hybrid DFT (HSE06) gives a Li–N defect pair (Li_Mg–N_O) in rocksalt MgO (charge +3, spin 1/2, about Cs symmetry, nucleus: Mg with 6 O at 2.03 to 2.42 Å, 3.23 Å from the atom with the most spin, mean of 2 alike) a magnesium-25 quadrupole coupling constant eQV_zz/h of 8.15 MHz, an electric field gradient asymmetry parameter of 0.09 and a N↑ − N↓ in the atom's Voronoi cell of 0.001 electrons.